Crystal; Space group; Method; Remark; Mean electron effective mass [electron masses]
SnPbTi2O6; I4mm, #107; DFT-r2SCAN; doubtful; 1.08
Ba4SrN2S2; C2/m; DFT-r2SCAN; -; 0.36
SrCa4CdS6; C2/m, #12; DFT-r2SCAN; doubtful; 0.47
CdIn4Sb4Se; R3m, #160; DFT-HSE06; doubtful: the gap is so narrow that the bands may be inverted; 0.02
cadmium pyroantimonate (Cd2Sb2O7); C2/m, #12; DFT-r2SCAN; -; 0.28
palladium dioxide (PdO2); P63mc, #186; r2SCAN+D3(BJ); -; 0.78
gallium vanadate (GaVO4); Cmcm, #63; MS-B86bl; -; 2.52
Al5P3Sb2; R3m, #160; DFT-r2SCAN; -; 0.36
SrGa4Se7; C2/c, #15; DFT-HSE06; -; 0.22
Al2Ge2O7; C2/m, #12; DFT-PBEsol; -; 0.34
SnGe2S5Te; P1, #1; r2SCAN+D3(BJ); doubtful; 0.38
CsYSSe; R3m, #160; MS-B86bl; -; 0.59